DFT results

| formula | space group | system | method | calculated band gap [eV] |
|---|---|---|---|---|
| strontium tellurate (100) | Pbcn | 8.4 Å film | r2SCAN | 2.00 |
| YSO (110) | Cmce | 5.1 Å film | SCAN+rVV10 | 2.62 |
| WCr2 | - | (10-10)-oriented film, about 8 Å thick | HISS | 0.00 |
| TaPd3 (100) | Pmmn | 9.1 Å film | HISS | 0.00 |
| La2Rh2Pd | P4/mbm | (100) surface, 3.7 Å film | PBEsol | 0.00 |
| Ta3WMo2 | Cmmm | (100) surface, 4.6 Å film | HSE06 | 0.00 |
| HZO (110) | I41/amd | 5.3 Å film | LDA | 2.11 |
| Zr4NbC4 (001) | I4/m | 7.0 Å film | HSE06 | 0.00 |